With scalar-relativistic r²SCAN, we obtain for an isolated pair of neutral In and Re atoms (lowest electronic state found, the interaction energy over the bare nuclei's repulsion) (remark: not checked against measurements) a Coulomb screening factor for atoms 0.4 Å apart of 0.0615, a Coulomb screening factor for atoms 0.45 Å apart of 0.0478, a Coulomb screening factor for atoms 0.5 Å apart of 0.0378, a Coulomb screening factor for atoms 0.6 Å apart of 0.0247, a Coulomb screening factor for atoms 0.7 Å apart of 0.0165 and a Coulomb screening factor for atoms 0.8 Å apart of 0.0111.

With DFT-LDA, we obtain for a perovskite cell of 8 SrTiO3 units with 3 of its titanium atoms replaced by hafnium (single stress-free SQS cell, P1, axes apc ≤ bpc ≤ cpc) (remark: not checked against measurements) a length of lattice vector a of 3.916 angstrom, a b lattice parameter of 3.918 angstrom, a cell length c of 3.944 angstrom, a volume per f.u. of 60.51 Å^3, an average bond angle at the anions bridging octahedra of 164.0 deg and a largest deviation of α, β or γ from 90° of 0.2 deg.

Calculations on an O atom (bonded to 2 Si at 1.61 Å with an angle of 155°; 6.7 Å into the amorphous SiO2 from the interface) in a stack of m-ZrO2(001) on a-SiO2 with PBEsol ΔSCF on HSE06 geometries (remark: atoms' shifts narrowly missed their lab check; one small model of the interface; includes this model's interface dipole) yield a ΔEB(O 1s) relative to the average inside monoclinic ZrO2 of 2.02 eV, an initial-state part of the O 1s shift (relative to the mean line inside the monoclinic ZrO2) of 0.07 eV and a final-state (screening) part of the O 1s shift (relative to the mean line inside the monoclinic ZrO2) of 1.95 eV.

With PBE0-D3(BJ), we obtain for gaseous ZrCl4 a molecular dipole moment of 0.00 D, an orbital energy of the HOMO of -9.71 eV, a theoretical HOMO–LUMO gap of 7.02 eV, a vibrational zero-point energy of 13.0 kJ mol⁻¹, a standard molar entropy at 298 K of 363 J/(mol K) and a harmonic wavenumber of the most intense infrared absorption of 427 cm-1.